Calculations on Si on C's site near the interface of SiO2 on 4H-SiC(11-20) (3.7 Å into the 4H-SiC from interface 2, at a site bonded to 4 Si) with HSE06 (remark: one site in one model; a metastable level; includes a wider rearrangement of the stack; not converged with the cell's size; this method missed its lab check; includes rebonding) yield an optical transition level for charge 0 → +1 above E_V of 4H-SiC of 0.05 eV, a relaxation energy after the vertical transition from charge 0 to +1 of 1.00 eV and a ΔQ (+1/0) of 16.4 amu^½ Å.